Computed values

Compound & Space group & Case & Theory & Remark & Result \\
\hline
Ni$_{2}$Al$_{3}$ & P-3m1, #164 & Ir on the Al site (Ir$_\text{Al}$), the lowest of the inequivalent sites & PBEsol on r2SCAN geometries & not checked against measurements & solution energy (against bulk Ir and bulk Al) 1.32 eV \\
amorphous In-Ga-Zn-O (In:Ga:Zn = 1:1:2) & - & Ga atom (bonded to 4 O; 3.06 Å from the defect) at interstitial H (charge +1; as a hydroxyl; nearest metals Zn at 2.4 Å, Zn at 2.4 Å, Zn at 2.5 Å, In at 2.7 Å and Zn at 2.8 Å) & r2SCAN & such values missed their lab check; a learned potential made the glass; includes a lasting rearrangement of the glass & quadrupole coupling C_Q of ⁷¹Ga 14.6 MHz; field-gradient asymmetry η 0.64 \\
(101)-oriented α-cristobalite SiO$_{2}$ with a single-silanol surface concentration of 4.9 × 10¹⁴ cm⁻² & - & C atom (in C2H6NSb; bonded to 3 H and N; one of 2 alike) of the adsorbed product of the step O-Sb(NMe2)2* + H → O-Sb(NMe2)* + HNMe2 (earlier: Sb(NMe2)3 binds at O-H and loses NMe2 as HNMe2), coverage 0.61 per nm² & PBEsol ΔSCF on r2SCAN+rVV10 geometries & its lab check passed, but had no case like this; the product may have lower forms; less sure, as electrons probably drifted into a level that the hole pulls down & core-level C 1s binding energy (from the vacuum level of the adsorbate-free surface, calibrated to one measured line) 290.96 eV \\
am-HfO$_{2}$ with a surface OH concentration of 6.7 per nm² & - & surface Hf atom (bonded to 6 O, and to O of the adsorbate; 3.0 Å below the adsorbate-free surface's top heavy atom) beside the adsorbed product of the step O-H* + Ti(OiPr)4 → O-Ti(OiPr)3* + iPrOH, coverage 0.84 per nm² & PBEsol ΔSCF on r2SCAN+rVV10 geometries & its lab check passed, but had no case like this; one small patch, and a learned potential made the glass; its calibration, in a metal, may not carry over; the product may have lower forms; less sure for a transition metal in a compound & core-level Hf 4f7/2 binding energy (from the vacuum level of the adsorbate-free surface, calibrated to one measured line) 20.59 eV \\
bare molybdenum (110) substrate & - & band of the antisymmetric Mo-N stretch of N bonded to C and three Mo (the higher in wavenumber of 2 such; one mode per cell) at the reacting site after the step NMe2* → NMe* + CH3* (earlier: NMe2 is adsorbed alone), 1.1 nm² cell & rev-vdW-DF2 & such values missed their lab check in r2SCAN+rVV10; the product may have lower forms & harmonic wavenumber 389 cm-1 \\
a bilayer of GaSe-type Ga2SSe (S-Ga-Ga-Se from the bottom) on H-MoTe2 in AbA CaaC stacking & - & sites lettered from the bottom, anions in capitals, strained to a common lattice & HSE06 on r2SCAN+rVV10 geometries & not checked against measurements & calculated band gap 1.33 eV \\
Zr(NEtMe)4 adsorbed on a free monolayer of h-BN & - & coverage 0.74 per nm², intact & RPBE-D3//r2SCAN+rVV10 & not checked against measurements & adsorption energy (negative if bound) -0.80 eV \\
CdTe (F-43m) with Br replacing 6.25% of the Te atoms (9.0×10²⁰ cm⁻³) & - & periodic array of neutral dopants, at the undoped r2SCAN+rVV10 lattice, no spin-orbit coupling & LAK on r2SCAN geometries & not checked against measurements & shift of the valence band edge on doping (aligned at the host's cores) -0.109 eV; spectral weight kept by the valence band edge 92 %; share of the valence band edge on Br 0.9 %; shift of the conduction band edge on doping (aligned at the host's cores) -0.205 eV; spectral weight kept by the conduction band edge 96 %; share of the conduction band edge on Br 2.0 % \\
GaSb (gallium antimonide) & F-43m, #216 & in biaxial tension in (100), equal strains in the plane, free along its normal & RPBE & - & mean in-plane true stress (at 12% biaxial strain) 5.36 GPa; mean in-plane true stress (at 14% biaxial strain) 5.72 GPa; mean in-plane true stress (at 16% biaxial strain) 5.89 GPa; mean in-plane true stress (at 17% biaxial strain) 5.94 GPa; mean in-plane true stress (at 18% biaxial strain) 5.90 GPa; mean in-plane true stress (at 19% biaxial strain) 5.78 GPa \\
adsorbed cyclo[C(CH$_{3}$)(SiH)CHCHCHCH] on Si-terminated ZrSi$_{2}$(021) (lattice setting c < a < b) & - & - & RPBE//rev-vdW-DF2 & the same calculation in rev-vdW-DF2 missed its lab check & formation energy (against CH4(g), SiH4(g) and H2(g)) 7.42 eV \\
atomic H on RuAl(100), Al termination, precovered by 16.1 H per nm² & - & 1.61 nm² cell & r2SCAN+rVV10//rev-vdW-DF2 & the same calculation in rev-vdW-DF2 missed its lab check on clean surfaces; the layer rearranges into a higher form than its reference, and a lower one may exist & formation energy (against H2(g)) -0.18 eV \\
ZnInGaO$_{4}$ (indium gallium zinc oxide) & R3m, #160 & Si on the Ga site (Si$_\text{Ga}$), ordered model, charge +1 & HSE06 (partly with r2SCAN force constants) + T-matrix & not checked against measurements; the defect's scattering is probably a little low; a charged defect's resonance can depend on the cell's size; the real, disordered material conducts heat much less well & lowest resonant phonon-scattering frequency (sharp or broad, from the scattering phase shifts) 5.5 THz \\
reaction Pt(CH3)3(Cp)* → Pt(CH3)2(Cp)* + CH3* on Si-terminated PtSi(011) (axes b < a < c) precovered with 3.8 CH3 per nm² & - & 1.58 nm² cell & rev-vdW-DF2 & the saddle is mainly another motion than the bond's breaking & Pt-C distance in the transition state (breaking bond) 2.24 Å; magnitude of the transition state's imaginary frequency (rigid slab) 20 cm-1; net Bader charge on the adsorbate in the transition state -0.57 e; zero-point correction to the forward barrier -0.05 eV \\
c-silicon & - & C–S defect pair (C$_\text{Si}$–S$_\text{Si}$), net spin 1 μB at charge +1 and 0 μB at charge 0 & HISS + one-dimensional multiphonon theory with HSE06 coupling & other routes probably dominate; such values missed their lab check badly, and real capture can be far faster & direct multiphonon capture cross-section at 300 K (electron capture at charge +1) 7.4e-19 cm² \\
interstitial H near the interface of Al2O3 on cation-terminated In0.5Ga0.5As(001) & - & 0.1 Å into the amorphous Al2O3 from interface 1, the upper cation-terminated (001) face of In0.5Ga0.5As against Al2O3, bonded to 1 O at charge +1, bonded to 1 O at charge -1 & HSE06 & one site in one model; one charge is only metastable; the H stays a proton, with its electrons on the stack's own atoms; this method missed its lab check; includes rebonding & mass-weighted displacement ΔQ between the charge states (+1/-1) 17.4 amu^½ Å \\
surface step SiH$_{4}$* → SiH$_{3}$* + H* on the Ni termination of δ-Ni$_{2}$Si(100) (cell axes b < a < c) covered beforehand with 2.9 PF$_{3}$ per nm² & - & 1.05 nm² cell & optB88-vdW//rev-vdW-DF2 & the same calculation in rev-vdW-DF2 missed its lab check on clean surfaces' barriers; the layer rearranges into a higher form than its reference, and a lower one may exist & reverse activation barrier from the separately adsorbed products 0.19 eV \\